Computed values

We ran HSE06 on rhombohedral Co2BiSbO6 (space group No. 148) and found that its magnetic moment is 0.60 μB/atom.
We ran PET-OMat-S (machine-learned potential) on orthorhombic CoNi4Cu3 (space group No. 65) and found that its shear modulus (Hill average) is 73.23 GPa, its Young's modulus (Hill average) is 193.4 GPa, its Poisson's ratio (Hill average) is 0.321, its longitudinal speed of sound in a polycrystal is 5.539 km/s, its transverse speed of sound in a polycrystal is 2.847 km/s and its elastic Debye temperature is 425.2 K.
When monoclinic Hf2ZrSe4Te2 (space group No. 12) is calculated with r2SCAN+D3(BJ), the formation energy is -1.37 eV/atom.
We ran r²SCAN on tetragonal Cs3Ag2I (space group No. 123) (+3% uniaxial deformation along [100]) and found that its energy relative to the unstrained cell is 1.801 meV/atom and its uniaxial stress, positive in tension is 0.447 GPa.
When zinc-blende SiGe (space group No. 216) is calculated with LDA, the volume is 20.9 Å³/atom.
When orthorhombic MoTlOF2 (space group No. 74) (atomic ordering with C2/m symmetry) is calculated with RPA@r2SCAN (remark: doubtful: it includes the strain energy of another functional's geometry), the formation energy is -1.70 eV/atom.
We ran HSE06 on Cd8Al (space group I4/mmm) and found that its volume is 21.8 Å³/atom.
When tetragonal Ag7Cu (space group No. 139) is calculated with EAM (force field), the elastic constant C44 is 50.92 GPa, the Poisson's ratio (Hill average) is 0.362, the longitudinal speed of sound in a polycrystal is 3.907 km/s, the transverse speed of sound in a polycrystal is 1.816 km/s and the elastic Debye temperature is 238.9 K.
When monoclinic Al6N2P3As (space group No. 8) is calculated with PBEsol, the volume is 16.7 Å³/atom.
We ran r²SCAN on InSeO3F (space group P-1) and found that its theoretical band gap is 3.82 eV.
We ran MACE-MPA-0 (machine-learned potential) on monoclinic In2HfBr2I4 (space group No. 12) ((100) in-plane biaxial strain of +3%) (remark: doubtful: it relaxed to a cell whose proportions differ from the given one's by over 8%) and found that its volume is 44.8 Å³/atom.
We ran LDA on a sheet of Hf3TiSe8 and found that its electron affinity is 5.53 eV.
We ran r²SCAN on monoclinic Cu2SiSe3 (space group No. 9) ((010) in-plane biaxial strain of -1.6%) and found that its electron effective mass is 0.13 m_e.
We ran r²SCAN on orthorhombic Ag2PdO2 (space group No. 71) ((010) in-plane biaxial strain of -2%) and found that its theoretical smallest direct gap is 1.006 eV.
We ran HSE06 on monoclinic Ga2Sc3N5 (space group No. 12) ((010) in-plane biaxial strain of +1%) and found that its theoretical band gap is 2.23 eV.
We ran HSE06+D3 on cubic CO2 (carbon dioxide) (space group No. 205) and found that its theoretical smallest direct gap is 8.560 eV.
We ran optB88-vdW on orthorhombic BaMgAu2Zn (space group No. 22) (atomic ordering with I-4m2 symmetry) and found that its density of states within about 0.4 eV of the Fermi level is 0.446 states/eV per atom.
Experimentally, SrCu2SiS4 (trigonal) has a band gap of 3.04 eV. We ran GW (G₀W₀@r2SCAN) on SrCu2SiS4 (space group I-4) and found that its theoretical band gap is 2.22 eV.
We ran mBEEF on triclinic CH7F5N6O2S (space group No. 2) (under 2 GPa pressure) and found that its theoretical smallest direct gap is 3.814 eV.
We ran GFN1-xTB (tight binding) on trigonal TiMo2S8 (space group No. 164) and found that its shear modulus (Hill average) is 19.65 GPa, its Young's modulus (Hill average) is 49.29 GPa, its elastic constant C11 is 89.83 GPa, its elastic constant C12 is 48.99 GPa and its elastic constant C13 is 20.11 GPa.
When triclinic C8H6O4S2W (space group No. 2) (under 2 GPa pressure) is calculated with rVV10, the hole mass (harmonic mean over directions) is 3.516 m_e.
When rhombohedral NbPd2Au (space group No. 166) is calculated with RPA@r2SCAN, the formation energy is -0.21 eV/atom.
We ran SevenNet-l3i5 (machine-learned potential) on tetragonal BaSrIrO4 (space group No. 107) and found that its volume is 15.1 Å³/atom.
We ran HSE06+D3 on monoclinic C14H18Ag2Cl4N2 (space group No. 12) and found that its density is 2.057 g/cm³, its mean distance to the nearest neighbour is 1.302 Å, its lattice constant a is 17.72 Å, its lattice constant b is 6.815 Å, its lattice constant c is 8.118 Å and its β of the conventional cell is 109.6 °.